Simulation summary

crystal	space group	case	method	remark	result
AgCuAl2O4	P-6m2	-	DFT-PBEsol	-	lowest optical phonon at the zone centre (negative if imaginary) 64.36 cm⁻¹; mean electronic relative permittivity 5.837; long-wavelength refractive index (mean over directions) 2.416; birefringence (extraordinary less ordinary index) -0.247
tetragonal Cl5Cs4Tl	I4, tetragonal	uniaxially strained by -2.4% along [100]	DFT-PBEsol	-	lowest optical phonon at the zone centre (negative if imaginary) 32.95 cm⁻¹; mean electronic relative permittivity 2.802; long-wavelength refractive index (mean over directions) 1.674
Ga4Al4TeSe7	P3m1	-	rVV10	-	mean electron effective mass 0.11 electron masses
rhombohedral ErNaSe2	R-3m, rhombohedral	-	PET-OMat-S (machine-learned potential)	-	lowest optical phonon at the zone centre (negative if imaginary) 100.3 cm⁻¹
In3Al2GaSb6	P31m	-0.75% biaxial strain in the (0001) plane	DFT (r2SCAN)	-	lowest optical phonon at the zone centre (negative if imaginary) 38.12 cm⁻¹
monoclinic FeNb2Ti2V	C2/m, monoclinic	-	WC	-	density of states within about 0.4 eV of the Fermi level 0.987 states/eV per atom
monoclinic AgBr5Pb2	C2/c, monoclinic	at a pressure of 1.5 GPa	DFT-PBEsol	without LO-TO splitting	highest zone-center phonon frequency 148 cm⁻¹
Rb2MnCl4Br2	I4/mmm	on the lattice of K2MnCl4Br2	PET-OMat-S (machine-learned potential)	-	lowest optical phonon at the zone centre (negative if imaginary) 30.30 cm⁻¹
monoclinic Ca2Cl3O2	C2/m, monoclinic	-	hybrid DFT (HSE06)	-	density of states within about 0.2 eV of the Fermi level 0.299 states/eV per atom; shear modulus (Hill average) 10.66 GPa; Young's modulus (Hill average) 26.99 GPa; Poisson's ratio (Hill average) 0.266; longitudinal speed of sound in a polycrystal 3.868 km/s; transverse speed of sound in a polycrystal 2.183 km/s
tetragonal AgCu	P4/mmm, tetragonal	-	DFT (r2SCAN)	without LO-TO splitting	highest zone-center phonon frequency 199 cm⁻¹
Hf2CrN3	Immm	-	OFR2	-	net magnetic moment 0.41 μB per atom
MgPd2Ga	P4/mmm	-	DFT-PBEsol	-	elastic constant C33 124.9 GPa; elastic constant C44 71.67 GPa; Drude plasma energy (mean over directions) 7.417 eV; Drude plasma energy (in the basal plane) 7.484 eV; Drude plasma energy (along c) 7.282 eV; resistivity times mean free path, ρλ (mean over directions) 8.307 10⁻¹⁶ Ω m²